Simulation summary

Compound & Symmetry & System & Functional & Remark & Result & expt. \\
\hline
ordered Bi2S2.5Te0.5 & C2/m, No. 12 & - & PBE+D3(BJ) & - & atomic volume 26.8 A^3/atom & - \\
Zr3CN & R-3, No. 148 & (0001)-oriented surface, 21.1 Å slab & PET-OMat-S (machine-learned potential) & - & γ_surf 2.62 J m⁻² & - \\
gamma-SnF2 & P41212, No. 92 & (0 0 1)-oriented surface, 10.3 Å slab & PET-OMAD-S (machine-learned potential) & - & γ_surf 0.19 J m⁻² & - \\
TiTaSi4 & F222 & (110) surface, 4.1 Å film & r²SCAN & - & work function φ 4.04 eV & - \\
SiAl2 & P-3m1, No. 164 & (10-10)-oriented surface, 22.2 Å slab & PBE+D3 & doubtful: it includes the strain energy of another functional's geometry & γ_surf 1.12 J m⁻² & - \\
Al4TaTi & Amm2, No. 38 & (0 1 0)-oriented surface, 7.7 Å slab & LDA & - & D(E) averaged from about 0.2 eV below to about 0.2 eV above E_F 0.503 states/eV per atom & - \\
TaTiZrN3 & P3m1, No. 156 & Ta-site vanadium, 1 out of 4 & GGA-PBEsol & - & cell parameter a 3.079 Å; c-axis lattice parameter 7.569 Å; ⟨d_NN⟩ (dopant site, 6-fold coordination) 2.146 Å; relative change in volume per atom -1.344 % & - \\
CoRuMoTi3 & P4mm, No. 99 & with +0.5% equibiaxial strain applied parallel to (001) & GGA-PBE & - & D(E) averaged from about 0.4 eV below to about 0.4 eV above E_F 0.801 states/eV per atom; degree of spin polarisation around E_F 0.76 %; largest local spin magnetic moment μ_spin 0.557 Bohr magnetons & - \\
In2Cu3ScO6 & C2/m, No. 12 & O-site Cl (ClO) (site 1 of 2), 1 out of 18 & r²SCAN & - & theoretical widest gap in the density of states around E_F 1.085 eV; theoretical HOMO-LUMO gap 0.000 eV & - \\
ordered MoS0.75Te1.25 & Pm, No. 6 & - & rev-vdW-DF2 & - & cell parameter a 5.854 Å; lattice parameter b 3.394 Å; c-axis lattice parameter 13.75 Å; theoretical density 6.800 g/cc; average nearest-neighbour interatomic distance 2.542 Å; conventional unit-cell parameter β 92.25 ° & - \\
RuCaO3 & Pnma, No. 62 & (1 0 0)-oriented surface, 8.3 Å slab & GGA-PBE & - & theoretical band-gap energy 0.00 eV & bulk RuCaO3 (Pnma): band gap 0 eV (a metal, no gap) \\
ordered Ta0.5Nb0.5C & C2/m, No. 12 & - & GGA-PBE & - & separation of the closest pair of atoms 2.209 Å & - \\
InMgBa2Ge2 & Pmm2, No. 25 & Mg-site Cd (CdMg), 1 out of 4 & GGA-PBEsol & - & substitution energy E_sub -0.09 eV & - \\
ordered In0.5Al0.5N & P3m1, No. 156 & neutral vacancy on the Al sublattice (VAl) (site 2 of 2), 32 atoms per supercell & r2SCAN0 & doubtful: the moment doesn't fit the electron count, so bands are partly filled on this k-mesh & theoretical widest gap in the density of states around E_F 2.011 eV; theoretical HOMO-LUMO gap 0.000 eV; net spin magnetization integrated over the cell 2 Bohr magnetons; largest local spin magnetic moment μ_spin 0.477 Bohr magnetons & In0.5Al0.5N (alloy, wurtzite, P63mc): optical gap 2.56 eV (film, sputtered on sapphire, degenerate n-type 10^20-10^21 cm-3, Burstein-Moss shifted) \\
SnGe3Si2N8 & Pm & - & GGA-PBE & doubtful & hole effective mass (harmonic mean over directions) 1.850 m_0 & - \\
Ta4NbN5 & P-6m2 & C substituting for N (site 2 of 3), 20% C & WC & - & D(E) averaged from about 0.4 eV below to about 0.4 eV above E_F 0.271 states/eV per atom & - \\
Si3N4 & - & (0001) slab, thickness t ≈ 7 Å & HSE06@PBE & - & EA 3.34 eV & - \\
WTaN2 & Imm2, No. 44 & (1 0 0)-oriented surface, 7.3 Å slab & GGA-PBEsol & - & D(E) averaged from about 0.2 eV below to about 0.2 eV above E_F 0.431 states/eV per atom & - \\
CrMoO5S & Pm, No. 6 & 2D form, 1L nanosheet & HSEsol & doubtful & ionization potential (IP) 8.80 eV & - \\
ZnMgSi2O6 & R3, No. 146 & - & MACE-MPA-0 (machine-learned potential) & - & G_H 89.53 GPa; Hill Young's modulus E_H 230.1 GPa; c11 392.2 GPa; c12 142.0 GPa; c13 71.87 GPa; c33 288.1 GPa & - \\
AlSc2N3 & P21/m, No. 11 & - & PBEsol0 & - & theoretical widest gap in the density of states around E_F 2.167 eV; theoretical HOMO-LUMO gap 2.167 eV & - \\
Cu2Ni & Immm, No. 71 & (0 1 0)-oriented surface, 7.2 Å slab & GGA-PBEsol & - & work function φ 4.67 eV & - \\
hexagonal GaS & - & 2D form, 3 ML & GLLB-SC & - & hole effective mass (harmonic mean over directions) 4.635 m_0 & - \\
GaAlN2 & - & (11-20) film, about 8 Å thick, with B for the outermost Ga & GGA-PBEsol & - & EA 3.25 eV & - \\